Calculated properties

Al3CuNi2 [Cmmm]; PET-OMat-S (machine-learned potential) (remark: without LO-TO splitting); highest-frequency Γ mode without LO–TO splitting: 330 cm⁻¹
TiCu2Al [F-43m], on the lattice of TiCu2Ga; DFT (r2SCAN); intrinsic resistivity at 300 K: 30.1 μΩ·cm